First-principles data

r2SCAN+U shifted to the HSE06 gap predicts that trigonal CsCaUCl6 (P-31c) has a long-wavelength index of refraction of 1.61, a high-frequency dielectric constant of 2.58, a 589 nm refractive index of 1.63, a zero-frequency electronic birefringence Δn(0) of 0.016, an optical anisotropy Δn (589 nm) of 0.019 and an Abbe number of 26.
r2SCAN shifted to the HSE06 gap gives monoclinic Pr3Si2S8Cl (C2/c) a long-wavelength index of refraction of 2.35, a high-frequency dielectric constant of 5.50, a 589 nm refractive index of 2.45, a zero-frequency electronic birefringence Δn(0) of 0.050, an optical anisotropy Δn (589 nm) of 0.064 and an Abbe number of 18.
r2SCAN shifted to the HSE06 gap predicts that trigonal Cs3KRu2O8 (P-3m1) has a long-wavelength index of refraction of 1.85, a high-frequency dielectric constant of 3.42, a 589 nm refractive index of 1.92, a zero-frequency electronic birefringence Δn(0) of 0.058, an optical anisotropy Δn (589 nm) of 0.061 and a direct absorption edge (α = 1 μm⁻¹) of 2.68 eV.
r2SCAN shifted to the HSE06 gap + spin-orbit coupling gives cubic Tl4CaU3O12 (Im-3m) a long-wavelength index of refraction of 2.27, a high-frequency dielectric constant of 5.16, a 589 nm refractive index of 2.37, an Abbe number of 16, a direct absorption edge (α = 1 μm⁻¹) of 3.17 eV and a calculated E_onset − E_g of 0.44 eV.
r2SCAN shifted to the HSE06 gap predicts that AgZn3GaS5 (P1) has a long-wavelength index of refraction of 2.34, a high-frequency dielectric constant of 5.46, a 589 nm refractive index of 2.45, a zero-frequency electronic birefringence Δn(0) of 0.020, an optical anisotropy Δn (589 nm) of 0.022 and an Abbe number of 15.
r2SCAN+U shifted to the HSE06 gap predicts that CsMo2O3(PO4)2 (P21/c) has a long-wavelength index of refraction of 1.85, a high-frequency dielectric constant of 3.42, a 589 nm refractive index of 1.91, a zero-frequency electronic birefringence Δn(0) of 0.088, an optical anisotropy Δn (589 nm) of 0.097 and a direct absorption edge (α = 1 μm⁻¹) of 3.00 eV.
r2SCAN shifted to the HSE06 gap gives Na2BaV2O7 (R32) a long-wavelength index of refraction of 1.71, a high-frequency dielectric constant of 2.92, a 589 nm refractive index of 1.75, a zero-frequency electronic birefringence Δn(0) of 0.056, an optical anisotropy Δn (589 nm) of 0.055 and an Abbe number of 26.
r2SCAN shifted to the HSE06 gap gives monoclinic NaAg(NO3)2 (C2/c) a long-wavelength index of refraction of 1.69, a high-frequency dielectric constant of 2.87, a 589 nm refractive index of 1.73, a zero-frequency electronic birefringence Δn(0) of 0.353, an optical anisotropy Δn (589 nm) of 0.385 and an Abbe number of 28.